{"compound": "monoclinic Li4SeO5", "space_group": "C2/c, no. 15", "system": "(100) face, outermost layer Li, subsurface O and Li", "method": "r²SCAN", "tensile surface stress averaged over directions [N/m]": 0.1}
{"compound": "orthorhombic Y2Pd", "space_group": "Pnma, no. 62", "system": "(010) face, outermost layer Y2Pd, subsurface Y2Pd", "method": "r²SCAN", "tensile surface stress averaged over directions [N/m]": 0.4}
{"compound": "orthorhombic Sc4S3", "space_group": "Cmmm, no. 65", "system": "(201) face, outermost layer Sc4S3, subsurface Sc4S3", "method": "r²SCAN", "tensile surface stress averaged over directions [N/m]": 1.6}
{"compound": "monoclinic SrMg3Ga", "space_group": "P21/m, no. 11", "system": "(100) face, outermost layer Mg, subsurface Sr", "method": "r²SCAN", "tensile surface stress averaged over directions [N/m]": 0.1}
{"compound": "L10 VRh", "system": "(001) face, outermost layer half a plane of Rh, subsurface V", "method": "r²SCAN", "tensile surface stress averaged over directions [N/m]": 2.3}
{"compound": "orthorhombic Pb3O4 (lead tetroxide)", "space_group": "Pbam, no. 55", "system": "(100) face, outermost layer 2 O, subsurface 3 Pb", "method": "r²SCAN", "tensile surface stress averaged over directions [N/m]": -0.2}
{"compound": "Fe2Al3", "space_group": "I4/mmm", "system": "(103) surface, ending in half a plane of Al over Fe", "method": "r²SCAN", "tensile surface stress averaged over directions [N/m]": 1.2}
{"compound": "Mg2V3O8", "space_group": "C2/m", "system": "(100) surface, ending in Mg over 2 O", "method": "r²SCAN+U", "tensile surface stress averaged over directions [N/m]": -3.4}
{"compound": "Sr3In4Pb", "space_group": "Cmcm", "system": "(010) surface, ending in 2 Sr over 2 In", "method": "r²SCAN", "tensile surface stress averaged over directions [N/m]": 0.8}
{"compound": "tetragonal BaNi2As2", "space_group": "I4/mmm, no. 139", "system": "(001) face, outermost layer half a plane of Ba, subsurface As", "method": "r²SCAN", "tensile surface stress averaged over directions [N/m]": 0.9}
{"compound": "tetragonal In2IrO6", "space_group": "P42/mnm, no. 136", "system": "(110) face, outermost layer O, subsurface 2 O", "method": "r²SCAN", "tensile surface stress averaged over directions [N/m]": 2.0}
{"compound": "tetragonal GdFe2Si2", "space_group": "I4/mmm, no. 139", "system": "(103) face, outermost layer Fe, subsurface Si", "method": "r²SCAN", "tensile surface stress averaged over directions [N/m]": 0.6}
{"compound": "monoclinic PdAu4", "space_group": "C2/m, no. 12", "system": "(001) face, outermost layer Au, subsurface Au and Pd", "method": "r²SCAN", "tensile surface stress averaged over directions [N/m]": 1.9}
{"compound": "Sc3CoIn2", "space_group": "P4/mmm", "system": "(101) surface, ending in Sc over In", "method": "r²SCAN", "tensile surface stress averaged over directions [N/m]": 1.3}
{"compound": "orthorhombic MgAlSi", "space_group": "Pnma, no. 62", "system": "(101) face, outermost layer MgSi, subsurface Mg", "method": "r²SCAN", "tensile surface stress averaged over directions [N/m]": 1.8}
{"compound": "monoclinic SrV4O8", "space_group": "C2/m, no. 12", "system": "(11-2) face, outermost layer 2 O, subsurface 2 V", "method": "r²SCAN", "tensile surface stress averaged over directions [N/m]": 0.6}
{"compound": "PuSi", "space_group": "Pnma", "system": "(001) surface, ending in PuSi over PuSi", "method": "r²SCAN", "tensile surface stress averaged over directions [N/m]": 1.0}
{"compound": "Tb2Ni2In", "space_group": "Cmmm", "system": "(110) surface, ending in half a plane of In over Ni", "method": "r²SCAN", "tensile surface stress averaged over directions [N/m]": 1.3}
{"compound": "Co8RhS8", "space_group": "Fm-3m", "system": "(110) surface, ending in half a plane of Co4S4 over Co4RhS4", "method": "r²SCAN", "tensile surface stress averaged over directions [N/m]": -0.6}
{"compound": "orthorhombic V6O13 (hexavanadium tridecaoxide)", "space_group": "Fmmm, no. 69", "system": "(115) face, outermost layer O (out of 5 O), subsurface 4 O (out of 5 O) and V", "method": "r²SCAN", "tensile surface stress averaged over directions [N/m]": 0.5}
{"compound": "orthorhombic ScNiRu", "space_group": "Imma, no. 74", "system": "(001) face, outermost layer half a plane of Ni, subsurface Sc", "method": "r²SCAN", "tensile surface stress averaged over directions [N/m]": 2.3}
{"compound": "zinc-blende cadmium(II) oxide", "system": "(100) face, outermost layer half a plane of Cd, subsurface O", "method": "r²SCAN", "tensile surface stress averaged over directions [N/m]": -0.6}
{"compound": "Zr5Ge4", "space_group": "P41212", "system": "(100) surface, ending in Ge over half a plane of Zr and Ge", "method": "r²SCAN", "tensile surface stress averaged over directions [N/m]": 2.0}
{"compound": "NaCl-type terbium monoantimonide", "system": "(111) face, outermost layer half a plane of Sb, subsurface Tb", "method": "r²SCAN+rVV10", "tensile surface stress averaged over directions [N/m]": -0.2}